First-principles data

compound; system; functional; remark; result
a-InGaZnO4 at a low density of 5.53 g/cm³; In atom (bonded to 5 O at 2.07 to 2.20 Å), undefected host, quenched structure no. 8; LAK on r2SCAN geometries; "such values missed their lab check, which had only other elements; a learned potential made the glass"; ¹¹⁵In quadrupolar coupling constant C_Q 45 MHz
amorphous In-Ga-Zn oxide (In:Ga:Zn = 10:1:1); "In atom (bonded to 6 O; 3.44 Å from the defect) at an O vacancy holding one H (charge +1; as H on metal; the missing O was bonded to 3 In; nearest metals In at 2.1 Å, In at 2.2 Å, In at 2.3 Å, In at 3.5 Å and In at 3.8 Å)"; LAK on r2SCAN geometries; "such values missed their lab check, which had only other elements; a learned potential made the glass"; ¹¹⁵In quadrupolar coupling constant C_Q -67 MHz
amorphous oxide with a metal composition of In:Ga:Zn = 2:1:1; "In atom (bonded to 6 O; 3.68 Å from the defect) at interstitial H (charge +1; as a hydroxyl; nearest metals Zn at 2.5 Å, In at 2.5 Å, In at 2.6 Å, Ga at 2.7 Å and In at 3.1 Å)"; DFT (r2SCAN); "such values missed their lab check, which had only other elements; a learned potential made the glass"; "¹¹⁵In quadrupolar coupling constant C_Q 296 MHz; quadrupole asymmetry parameter η 0.76"